Calculated properties

With r²SCAN, we obtain for a vacancy on the Ga site near the interface of SiO2 on both polar surfaces of Al0.25Ga0.75N (at 5.8 Å into Al0.25Ga0.75N off interface 1, the Al0.25Ga0.75N (0001) metal-polar face bordering SiO2, with bonds to 4 N) (remark: one site in one model; the defect moves or rebonds away from this site; includes a wider rearrangement of the stack; not converged with the cell's size; an unsure charge correction; the same calculation in HSE06 missed its lab check) a disproportionation energy U_eff for 2 D^q → D^(q+1) + D^(q−1), q = +3 of 1.00 eV.

Calculations on the gas-phase proton-transfer reaction MoCl2F3 + HF → MoClF4 + HCl with PBE0-D3(BJ)//ωB97X-D3(BJ) (remark: the same calculation in ωB97M-V missed its lab check on transition metals' reaction enthalpies) yield a ΔH_rxn at 298 K of -1.0 kJ mol⁻¹.

Calculations on the transition state for diffusion of H into the ferromagnetic Ni(100) surface (1.8 H atoms/nm², between its most stable site on the surface and that up to 2.15 Å deep) with rev-vdW-DF2 yield a height of H relative to the top atomic plane of the clean surface of -1.03 Å, a H–Ni nearest-neighbour distance of 1.54 Å, a Bader charge on H of -0.16 e and a change in slab magnetic moment of -0.8 Bohr magnetons.

Calculations on H abstraction from the dmbd ligand, Ru(dmbd)(CO)3* → Ru(CH3C(CH)C(CH2)CH3)(CO)3* + H*, on CO-covered Ru(10-15) (5.9 nm⁻²) (1.69 nm² cell, dmbd: 2,3-dimethylbutadiene) with harmonic transition-state theory on rev-vdW-DF2 (remark: this method missed its lab check on clean surfaces' barriers; may be too fast, as any rise to the separated fragments isn't counted) yield a log₁₀ of the forward rate constant k_f (s⁻¹) at 200 °C of 7.1, a log₁₀ of the forward rate constant k_f (s⁻¹) at 300 °C of 8.3 and a log₁₀ of the forward rate constant k_f (s⁻¹) at 400 °C of 9.1.

Calculations on a Ga atom (bonded to 4 O; 3.90 Å from the defect) at an O vacancy holding one H (charge +1; as H on metal; the missing O was bonded to 3 Ga; nearest metals Ga at 2.0 Å, Ga at 2.0 Å, Ga at 2.2 Å, Ga at 3.1 Å and Ga at 3.3 Å) in amorphous form of Ga2O3 with r²SCAN (remark: such values missed their lab check; a learned potential made the glass) yield a ⁷¹Ga quadrupolar coupling constant C_Q of -19.8 MHz and an asymmetry parameter of the nuclear quadrupole interaction of 0.28.

With r²SCAN, we obtain for an O atom (bonded to 2 In and 2 Zn; 3.63 Å from the defect) at two interstitial H from a split H2 (charge 0; as one H on metal and a hydroxyl; the metals nearest to either H are Zn at 1.6 Å, Zn at 2.5 Å, In at 2.6 Å, In at 2.6 Å and In at 2.8 Å) in amorphous In-Ga-Zn oxide (In:Ga:Zn = 1:1:2) (remark: not checked against measurements; a learned potential made the glass; with the core hole its sign may differ) an initial-state O 1s core-level binding energy shift relative to the O average in the defect-free film of -0.24 eV and an O 1s binding energy shift in the initial-state approximation, relative to the same atom without the defect of 0.12 eV.

With r2SCAN on PBEsol geometries, we obtain for Ti45C30N25 with an amorphous structure (melt-and-quench method) (remark: some light atoms bonded to each other; a learned potential made the glass) an electronic DOS N(ε_F) per atom of 0.35 states/(eV atom).

Calculations on the initially bare amorphous InGaZnO4 surface after substitution of 2 Cl for each of 6.0 O atoms per nm² (1.16 nm² slab cell) with r2SCAN+rVV10 (remark: a rebuilt layer, which a real surface needn't reach; one patch of a glass that a learned potential made) yield a mean Bader charge on the unmodified surface, lifted Ga bonded to 4 added Cl of 1.89 e and a mean Bader charge on the modified surface, lifted Ga bonded to 4 added Cl of 1.65 e.

Calculations on a regular O atom (as a self-trapping site) near the interface of amorphous HfO2 on amorphous InGaZn4O7 (3.7 Å into the amorphous HfO2 from interface 1, at a site bonded to 2 Hf, Fermi level at the VBM of amorphous InGaZn4O7) with r²SCAN (remark: one site in one model; not checked against measurements) yield a ΔE_f for charge +1 relative to the neutral site as built of -0.31 eV and a ΔE_f for charge 0 relative to the neutral site as built of 0.00 eV.

With HSE06, we obtain for a calcium-on-aluminum substitution adjacent to a titanium-on-aluminum substitution (Ca_{Al}–Ti_{Al}) in AlN (aluminum nitride) (charge -1, spin 1/2, about Cs symmetry, nucleus: Ti with 4 N at 1.90 to 2.05 Å, part of the defect and with the most spin) (remark: transition-metal guests' couplings missed their lab check; much of the isotropic part may be the PAW potential's error; the orbital term is left out, and may be large) a ⁴⁷Ti Fermi contact term a_iso of 37.3 MHz.

With r2SCAN+rVV10, we obtain for the band of the bend of SiH bonded to three C (8 modes per cell) at the reacting site after the step Si-H* + Hf(NMe2)4 → Si-Hf(NMe2)3* + HNMe2 on H-passivated 4H-SiC(0001) with one H per top-layer Si atom (1.0 nm² per periodic cell) (remark: the product may have lower forms; less sure, as it couples to atoms that were held) a harmonic wave number of the lowest-energy mode in the band of 770 cm⁻¹ and a harmonic wavenumber of the highest mode in the band of 802 cm⁻¹.

With HSE06, we obtain for Bi on the Ce site in ceria (CeO₂) (remark: spin-orbit coupling matters here, and is left out; r2SCAN misplaces the host's 4f levels; the host's gap may be too narrow; this method missed its lab check) a (+1/−1) CTL above the VBM of 1.34 eV and a (+1/−1) CTL below the CBM of 2.29 eV.

Calculations on the reaction B-O + HBr → B-Br + H-O of one molecule with one B-O bond in borophosphosilicate glass (BPSG) with 3 B and 2 P atoms per 14 Si atoms (Si28B6P4O75 cell) (at one 1.38 Å bond of the attacked BO3 unit, selected for low transition-state energy, the leaving O bridging 1 B and 1 Si at an angle of 127°) with r2SCAN+rVV10 (remark: this method missed its lab check on reaction energies; the glass is a bond-switching model) yield an overall reaction energy from the free gas molecule and guest-free glass to the product (negative if downhill) of 0.05 eV.

With ωB97X-D3(BJ), we obtain for the gas-phase protolysis W(OH)Br4 + H2O → W(OH)2Br3 + HBr a ΔS‡ (298 K, 1 bar, doublet path, vs. separated reactants) of -156.7 J/(mol K) and a ΔZPVE from the separated reactants to the doublet TS of -4.3 kJ mol⁻¹.

With HSE06, we obtain for a niobium-on-magnesium substitution (Nb_{Mg}) in Mg3CdTe4 (magnesium cadmium telluride) (space group P-43m) (atomically ordered alloy) a PL FWHM (300 K, hole capture, initial charge 0) of 0.29 eV.

With rev-vdW-DF2, we obtain for the splitting of surface-bound N2H4 into 2 surface-bound NH2 fragments on molybdenum(321) with a pre-existing chlorine coverage of 7.2 atoms per nm² (1.11 nm² cell) (remark: this method missed its lab check on clean surfaces' barriers; any barrier to entering the layer is left out) a TS energy vs. gas-phase reactant of -1.25 eV.

With ωB97M-V//ωB97X-D3(BJ), we obtain for the gas-phase dissociative ionization e⁻ + Sc(iPr)Cl2 → Sc(iPr)Cl⁺ + Cl + 2 e⁻ (remark: not checked against measurements) a 0 K thermochemical limit for the reaction of 11.15 eV.

Calculations on the reaction AlH3(N(CH3)3)* → AlH3* + N(CH3)3* on Al-terminated γ-TiAl(110) precovered with 8.8 CH3 per nm² (slab cell with a surface area of 1.37 nm²) with harmonic transition-state theory on r2SCAN+rVV10//rev-vdW-DF2 (remark: the same calculation in rev-vdW-DF2 missed its lab check on clean surfaces' barriers; the surface itself rearranges; the layer rearranges into a lower form than its reference; it may split as it lands; counts from the reactant's rearranged layer; the search may have missed a lower arrangement of the layer; may include a further rebuilding of the surface; the layer is metastable; only an estimate, as no saddle converged; the slab's lower magnetic state isn't used; may be too fast, as any rise to the separated fragments isn't counted) yield a log₁₀ of the forward rate constant k_f (s⁻¹) at 200 °C of 6.3, a log₁₀ of the forward rate constant k_f (s⁻¹) at 300 °C of 7.7 and a log₁₀ of the forward rate constant k_f (s⁻¹) at 400 °C of 8.7.

With r2SCAN ΔSCF on HSE06 geometries, we obtain for a Zn atom (bonded to 3 O at 1.91 to 2.11 Å and 1 S at 2.27 Å; bonded to the added S; 1.7 Å into the amorphous InGaZnO4 from the interface) at an O vacancy with added S (charge 0; 2.6 Å into the amorphous InGaZnO4 from the interface) in a stack of a-Al2O3/a-InGaZnO4 stack (remark: atoms' shifts narrowly missed their lab check; one small model of the interface) a Zn 2p CLS vs. mean BE inside defect-free a-InGaZnO4 of 0.36 eV.

Calculations on the reaction GeH3CH3(g) → GeH2CH3* + H* (dissociative adsorption) at the two atoms of one dimer (bare Ge and bare Ge) on clean Ge(001)-(2×1) (in-plane supercell area 2.56 nm²) with r2SCAN+rVV10 yield a ZPE(TS) − ZPE(adsorbed state) of -0.05 eV, a ZPE contribution to the saddle-point energy relative to the separated reactants of -0.03 eV, a zero-point energy correction to the adsorption energy before reaction of 0.01 eV and a ΔE_ZPE of the product state, referenced to the separated reactants of 0.02 eV.

With ωB97M-V//r2SCAN+rVV10, we obtain for the ligand transfer O* + POCl3 → O-POCl2* + Cl*, which hands Cl to a top In atom (originally bonded to 5 O) on bare bixbyite In2O3(111) surface (1.78 nm² slab cell) (remark: not checked against measurements; the ligand ends on another atom) an energy of the product relative to the separated reactants of -3.33 eV and an energy change of reaction from isolated reactants to product, best site found of -3.65 eV.

Calculations on the band of the Hf-C stretch of CH bonded to two C and Hf (mixed with the skeletal bend at CH bonded to two C and Hf; 2 modes per cell) at the reacting site after the step O-H* + HfCp2Me2 → O-Hf(C5H5)2Me* + CH4 on SiO2(101) (α-cristobalite, 4.9 single silanols/nm²) (1.6 nm² per periodic cell) with r2SCAN+rVV10 (remark: the product may have lower forms; less sure, as it couples to atoms that were held) yield a relative contribution of the named vibration to the band of 57 %.

With rev-vdW-DF2, we obtain for ring opening of adsorbed cyclo[C(CH3)(O)CHCHCHCH] to CH3C(O)CHCHCHCH* on Pt(111) (remark: not checked against measurements) a reaction energy with each species adsorbed separately of -0.28 eV.

Calculations on gaseous Ru(allyl)(CO) (name: (allyl)(carbonyl)ruthenium) with G0W0@ωB97X-D3(BJ)//ωB97X-D3(BJ) (remark: not checked against measurements) yield a BE of occupied level 13 (levels counted from the highest, degeneracies grouped) of 14.8 eV, a BE of occupied level 14 (levels counted from the highest, degeneracies grouped) of 14.8 eV, a BE of occupied level 15 (levels counted from the highest, degeneracies grouped) of 16.4 eV, a BE of occupied level 16 (levels counted from the highest, degeneracies grouped) of 18.0 eV, a BE of occupied level 17 (levels counted from the highest, degeneracies grouped) of 18.8 eV and a BE of occupied level 18 (levels counted from the highest, degeneracies grouped) of 21.7 eV.

With PBEsol, we obtain for a single Pd adatom at a B step (with a triangular microfacet) of Hf(0001) a first-neighbor distance to Hf at the foot of the step of 2.59 Å and an absolute Hirshfeld spin magnetic moment at the base of the step of 0.00 Bohr magnetons.

With r2SCAN+rVV10, we obtain for wurtzite-type Al0.75Sc0.25N with magnesium substituted on 4.17% and silicon on 4.17% of the cation sites (fully relaxed, one Al32Sc12Si2Mg2N48 SQS, uniform switching through the layered hexagonal (P6_3/mmc) structure) a mean anion shift relative to the cation sublattice of 1.082 Å and an effective charge per anion over the polarization reversal path of -3.02 e.

Calculations on a free-standing (101) film of 6 cation layers cut from tetragonal (P42/nmc) ZrO2 (indexed on a 3.6 × 3.6 × 5.2 Å cell, with 2 H2O taken up on each face, doped with 1 Si for Zr per 45 Å² cell, dopants in the middle layers) with r2SCAN on r2SCAN+rVV10 geometries (remark: not checked against measurements; sensitive to the arrangement of H) yield an absolute change in vacuum-level offset upon doping of 0.00 eV.

Calculations on an arsenic-on-nitrogen substitution adjacent to a boron-on-gallium substitution (As_{N}–B_{Ga}) in GaN (gallium nitride) (overall spin moment 0 μB when the defect charge is +2, 1 μB when it is +1) with r²SCAN (remark: one charge would lose its carrier to a band; this method missed its lab check) yield a (+2/+1) CTL above the VBM of -0.20 eV and a (+2/+1) CTL below the CBM of 2.57 eV.

Calculations on a carbon-on-oxygen substitution adjacent to a scandium-on-zirconium substitution (C_{O}–Sc_{Zr}) in baddeleyite (ZrO2) (charge 0, spin 1/2, on the O site with 3 Zr at a mean 2.09 Å, about C1 symmetry, nucleus: Sc with 6 O at 2.07 to 2.26 Å and 1 C at 2.30 Å, part of the defect, 2.3 Å from the atom with the most spin) with r2SCAN on HSE06 geometries (remark: not checked against measurements; this charge is never the stable one) yield a nuclear quadrupole coupling constant of ⁴⁵Sc of 16.9 MHz.

With HSE06 on r2SCAN geometries, we obtain for an O atom (bonded to 4 In; 2.61 Å from the defect) at two interstitial H from a split H2 (charge 0; as one H on metal and a hydroxyl; the metals nearest to either H are In at 1.8 Å, Ga at 2.6 Å, In at 2.7 Å, In at 2.7 Å and In at 2.8 Å) in amorphous indium-gallium oxide (2:1 In:Ga) (remark: such values missed their lab check; a learned potential made the glass; the sign means little, as η is near 1) an oxygen-17 quadrupolar coupling C_Q of -3.11 MHz.

With r2SCAN with HSE06 band edges + a polaron self-interaction correction, we obtain for Sc on Ti's site in rhombohedral BaTiO3 (space group R3m) (in the growth that favours it most, with chemical potentials relative to the elements of -8.01 eV for Sc and -8.56 eV for Ti) (remark: not checked against measurements) a formation energy at the VBM for charge state 0 of 1.24 eV.

With r2SCAN+rVV10 on rescaled r2SCAN geometries, we obtain for interstitial phosphorus (P_{i}) in RhSi (rhodium silicide) (space group Pnma) (P on the Si site with the host atom pushed off it, p(P2) = 1 bar, assuming no compound formation) (remark: not checked against measurements; the lowest interstitial has a host atom off its site, which may take a high barrier to reach; in the undisturbed crystal it would dissolve less, bind to vacancies more strongly and perhaps move faster) a common logarithm of the equilibrium P-to-host atom ratio in solid solution at 100 °C of -23.9, a common logarithm of the equilibrium P-to-host atom ratio in solid solution at 400 °C of -15.2 and a common logarithm of the equilibrium P-to-host atom ratio in solid solution at 800 °C of -11.1.